DFT results

CdNiF4 (Cmmm, orthorhombic) by r2SCAN+U → total magnetic moment per atom 0.00 μB per atom
Mg2Al3TiS8 (R-3m, rhombohedral) by r²SCAN → total magnetic moment per atom 0.00 μB per atom
La3CuAg3 (Imm2, orthorhombic) by r²SCAN → total magnetic moment per atom 0.09 μB per atom
Rb4LiPu3O12 (Fmm2, orthorhombic) by r²SCAN → total magnetic moment per atom 0.00 μB per atom
Sr4BiTe3 (Pm-3m, cubic) by r2SCAN+rVV10 → total magnetic moment per atom 0.02 μB per atom
CuZnCr4Te8 (F-43m, cubic) by r2SCAN+rVV10 → total magnetic moment per atom 0.82 μB per atom
La3Co2Ga2 (Immm, orthorhombic) by r²SCAN → total magnetic moment per atom 0.00 μB per atom
Tl2Ag2PaSe4 (C2/m) by r2SCAN+rVV10 → total magnetic moment per atom 0.00 μB per atom